## CaPb₄Se₄Te [I4/m, no. 87]
r²SCAN results
ΔH_mix relative to CaPb₄Te₅ (I4/m) and CaPb₄Se₅ (I4/m): 15.94 meV atom⁻¹